Computed values

Within r2SCAN+D3(BJ), NbSnS2Se2 [Cm] (+5.4% shear strain between [010] and [100]) is found to have a density of states within about 0.2 eV of the Fermi level of 0.375 states/eV per atom, an energy relative to the unstrained cell of 4.438 meV/atom and a shear stress of 1.080 GPa.

L12 ScIn₃ (under uniaxial strain of -3.6% in the [111] direction, other dimensions fixed) was studied in PET-OMat-S (machine-learned potential), where its lowest optical phonon at the zone centre (negative if imaginary) equals 88.89 cm⁻¹.